Simulation summary

| crystal | space group | method | calculated absorption onset relative to the band gap [eV] | optical absorption edge at 10 μm⁻¹ (direct transitions only) [eV] | α_direct at λ = 589 nm [per μm] | photovoltaic efficiency limit of a 0.5 μm film from direct optical transitions [%] |
|---|---|---|---|---|---|---|
| NaTlAg2Te2 | P-3m1, trigonal | r2SCAN shifted to the HSE06 gap with spin–orbit coupling | 0.03 | 2.14 | 9.1 | 25.0 |
| ThOS | P4/nmm | r2SCAN shifted to the HSE06 gap | 1.35 | 4.09 | 0.00 | 1.5 |
| Rb3CuMg2Cl9 | C2/m, monoclinic | r2SCAN+rVV10 shifted to the HSE06 gap | 0.37 | 3.19 | 0.00 | 8.0 |
| BiTeBr | P3m1 | r2SCAN shifted to the HSE06 gap with spin–orbit coupling | 0.06 | 1.50 | 20 | 23.0 |
| CdZnTe2 | P-4m2 | r2SCAN shifted to the HSE06 gap with spin–orbit coupling | 0.11 | 2.92 | 3.6 | 27.1 |
| Li2PbNiO4 | Imma | r2SCAN+U shifted to the HSE06 gap | 1.09 | 3.90 | 0.00 | 2.0 |
| WMoS4 | P-3m1, trigonal | r2SCAN+rVV10 shifted to the HSE06 gap | 0.75 | 2.28 | 1.4 | 12.7 |
| Na3LaU2Te6 | C2/m, monoclinic | r2SCAN+rVV10 shifted to the HSE06 gap | 0.03 | 1.54 | 14 | 31.8 |
| HfTe2S6 | C2/m, monoclinic | r2SCAN+rVV10 shifted to the HSE06 gap | 0.17 | 2.00 | 15 | 26.7 |
| C8H12I2N4Se2 | P-1, triclinic | r2SCAN+rVV10 shifted to the HSE06 gap | 0.09 | 3.08 | 0.00 | 3.9 |
| orthorhombic SnWO4 | - | r2SCAN shifted to the HSE06 gap | 0.13 | 2.82 | 0.00 | 14.0 |
| TiP2S6 | Fdd2, orthorhombic | r2SCAN+rVV10 shifted to the HSE06 gap | 0.03 | 2.42 | 0.00 | 15.0 |
| Rb3Ru2Cl9 | P6_3/mmc, hexagonal | r2SCAN+rVV10 shifted to the HSE06 gap | 0.14 | 1.99 | 2.7 | 13.6 |
| Tl2Ag2ThTe4 | C2/m, monoclinic | r2SCAN+rVV10 shifted to the HSE06 gap | 0.38 | 2.37 | 2.0 | 19.8 |
| K3BiPu2Te6 | C2/m | r2SCAN+rVV10 shifted to the HSE06 gap | 0.06 | 3.27 | 0.36 | 15.7 |
| Ba2Np2O7 | Imma, orthorhombic | r2SCAN shifted to the HSE06 gap | 0.25 | 3.06 | 0.00 | 7.7 |